DFT results

* amorphous In-Ga-Zn oxide (In:Ga:Zn = 5:1:6), O atom (bonded to 2 In and 2 Zn; 3.57 Å from the defect) at an O vacancy (charge 0; the missing O was bonded to 2 In and 1 Ga; nearest metals Ga at 1.5 Å, In at 1.8 Å, Zn at 3.2 Å, In at 3.3 Å and Zn at 3.4 Å): r²SCAN (remark: such values missed their lab check; a learned potential made the glass; includes a lasting rearrangement of the glass) quadrupole coupling C_Q of ¹⁷O 4.94 MHz, field-gradient asymmetry η 0.54
* bare W(110), reaction Ru(dmbd)(CO)3 → C9H9O3Ru* + H* (by C-H scission; Ru(dmbd)(CO)3 = tricarbonyl(2,3-dimethylbutadiene)ruthenium), 1.13 nm² cell: RPBE//r2SCAN+rVV10 (remark: r2SCAN+rVV10 missed its lab check on barriers) activation barrier (from the adsorbed state) 0.96 eV, transition-state energy (relative to the separated reactants) -1.46 eV
* an O vacancy near the interface of amorphous HfO2 on amorphous InGaZnO4, 0.8 Å into the amorphous InGaZnO4 from interface 1, total charge +1, reaction: H in the O vacancy → the vacancy + H on a nearby anion: HISS (remark: one path at one site in one model; may include a change elsewhere in the stack; not checked against measurements) forward barrier 1.10 eV, reverse barrier 1.17 eV, reaction energy (final less initial state) -0.07 eV
* cubic PdIn in Pm-3m, single-crystalline, (110) top surface, I ∥ [001], specularity parameter p = 0 at all surfaces: r2SCAN + a Boltzmann size-effect model (remark: not checked against measurements; its bulk resistivity comes from a calculation that missed its lab check) square-wire resistivity at 295 K (5 nm wide) 28.9 μΩ cm, square-wire resistivity at 295 K (10 nm wide) 19.8 μΩ cm, square-wire resistivity at 295 K (20 nm wide) 14.9 μΩ cm
* Ni_Co in CoSi<sub>2</sub>(110) (Co/Si-terminated, site depth 3.8 Å): rev-vdW-DF2 (remark: this method missed its lab check on pure metals) substitution energy (Ni taken from ferromagnetic solid Ni, Co returned to ferromagnetic solid Co) 0.04 eV
* β-Si<sub>3</sub>N<sub>4</sub>(0001) with F and NH coverages of 6.0 and 6.0 nm⁻², etch step (*N)2SiF2 + HF(g) → (*N)SiF3 + *NH (HF breaking the Si-N back bond; once the site has reacted with 1 HF; the site also has a dative bond to *NH2), 1.50 nm² supercell: r2SCAN+rVV10 Si-F distance at the transition state (a bond that the reaction forms) 2.40 Å, N-H distance at the transition state (a bond that the reaction forms) 1.24 Å, F-H distance at the transition state (a bond that the reaction breaks) 1.21 Å, Si-N distance at the transition state (a bond that the reaction breaks) 2.01 Å, lower bound on the transition state's imaginary frequency 596 cm-1
* amorphous InGaZnO4 of low density (5.24 g/cm³), O atom (bonded to 1 In and 2 Zn; to 1 In, 1 Ga and 2 Zn without the defect; 2.14 Å from the defect) at an O vacancy (charge 0; the missing O was bonded to 1 In, 1 Ga and 1 Zn; nearest metals Zn at 1.6 Å, Ga at 1.8 Å, In at 2.5 Å, Zn at 2.6 Å and In at 3.1 Å): LAK on r2SCAN geometries (remark: such values missed their lab check; a learned potential made the glass) quadrupole coupling C_Q of ¹⁷O 4.27 MHz
* 4H-SiC in P63mc, interstitial Ti, in its lowest form at each charge: HSE (remark: not checked against measurements) relaxation volume (charge +1, Fermi level at the valence band top) 12.1 Å³, relaxation volume (charge +1, Fermi level at the conduction band bottom) 12.4 Å³, slope of the formation energy with tensile biaxial strain in the (001) plane (charge +1, Fermi level at the valence band top) -446 meV/%, slope of the formation energy with tensile strain under uniaxial stress along [100] (charge +1, Fermi level at the valence band top) -176 meV/%
* SiO<sub>2</sub>/relaxed Si<sub>0.25</sub>Ge<sub>0.75</sub>(001), Ge atom (bonded to 1 Si at 2.40 Å and 3 Ge at 2.44 to 2.45 Å; 9.0 Å into the Si0.25Ge0.75 from the interface) in a stack: HSE (remark: one small model of the interface; the alloy is an ordered stand-in) intrinsic-atomic-orbital (IAO) charge of Ge (ground state) -0.02 e
* N-doped amorphous Ga-Zn-O (one N_O, Ga:Zn = 1:2), E<sub>F</sub> at CBM, vs. ½N<sub>2</sub> and ½O<sub>2</sub>, original O-site coordination: 1 Ga (1.92 Å) + 3 Zn (1.96, 1.99, 2.09 Å): HSE (remark: a learned potential made the glass; not checked against measurements, and a related check on crystals missed; a single hole may be bound too weakly; one site in one model) formation energy (charge 0) 4.64 eV
* zinc-blende GaP, substitutional Ru impurity at the Ga site (Ru<sub>Ga</sub>), spin magnetic moments of 1 and 2 μB in charge states 0 and -1, respectively: DD-r2SCAN (remark: the spin is unsure; such barriers missed their lab check, and real ones can be far lower) Marcus capture barrier (electron capture at charge 0) 0.78 eV, Marcus capture barrier (hole capture at charge -1) 2.03 eV
* monoclinic HfO<sub>2</sub> in P2<sub>1</sub>/c, substitutional C impurity at the O site (C<sub>O</sub>), O sublattice position coordinated by 4 Hf atoms, mean separation 2.20 Å, total spin magnetization 0 μB (charge state 0), 1 μB (charge state -1): HISS + one-dimensional multiphonon theory with HSE06 coupling (remark: one charge is never the lowest (negative U); a lower electronic state was found; the carrier changes its orbital on the way; one vibration describes it poorly; from an extrapolated curve; near or past the s-wave limit, so it only shows fast capture; such values missed their lab check badly, and real capture can be far faster) direct multiphonon capture cross-section at 300 K (electron capture at charge 0) 1.1e-14 cm²